Within MS2, VS$_{2}$ (P-3m1) is found to have a calculated band gap of 0.0 eV. Ga$_{2}$AlBN$_{4}$ (Cm) (external pressure of 6 GPa) was studied in HSE, where its calculated band gap equals 3.0 eV.